First-principles data

| Formula | Case | Theory | Remark | Result |
|---|---|---|---|---|
| clean RuAl(110) | surface Al atom (bonded to 6 Ru and 3 Al, and to O of the adsorbate; 0.1 Å above the adsorbate-free surface's top heavy atom) beside reacted Si(OEt)4 (split into C6H15O3Si (on Al and Ru) and C2H5O (on Al and Ru)), at a coverage of 1.00/nm² | RPBE ΔSCF on r2SCAN+rVV10 geometries | its lab check passed, but had no case like this; its calibration, in a metal, may not carry over; other products may be lower | Al 2p3/2 XPS peak position on a Fermi-referenced binding-energy scale calibrated with one measured line 72.25 eV |
| clean (0001)-oriented α-Al2O3 surface | surface Al atom (bonded to 5 O; 1.5 Å below the adsorbate-free surface's top heavy atom) beside reacted CF2 (split into CF (on Al and O) and F (on Al)), at a coverage of 0.73/nm² | PBEsol ΔSCF on r2SCAN+rVV10 geometries | its lab check passed, but had no case like this; its calibration, in a metal, may not carry over; other products may be lower | Al 2p3/2 core-electron binding energy (CEBE) from the adsorbate-free substrate's vacuum level on a scale anchored to one measured line 78.82 eV |
| clean NiAl(110) | surface Al atom (bonded to 6 Ni and 4 Al, and to Mg of the adsorbate; 0.1 Å below the adsorbate-free surface's top heavy atom) beside intact adsorbed MgCp2, at a coverage of 1.08/nm² | PBEsol ΔSCF on r2SCAN+rVV10 geometries | its lab check passed, but had no case like this; partly dissociated, with a bond stretched by over 18%; its calibration, in a metal, may not carry over | Al 2p3/2 XPS peak position on a Fermi-referenced binding-energy scale calibrated with one measured line 72.38 eV |
| bare Al(111) | surface Al atom (bonded to 9 Al, and to O of the adsorbate; level with the adsorbate-free surface's top heavy atom; one of 3 alike) beside intact adsorbed OH, coverage 0.91 per nm² | RPBE ΔSCF on r2SCAN+rVV10 geometries | its lab check passed, but had no case like this | Al 2p3/2 XPS peak position on a Fermi-referenced binding-energy scale calibrated with one measured line 73.16 eV; binding energy offset of the aluminum 2p3/2 photoemission peak from the substrate's own peak 0.52 eV |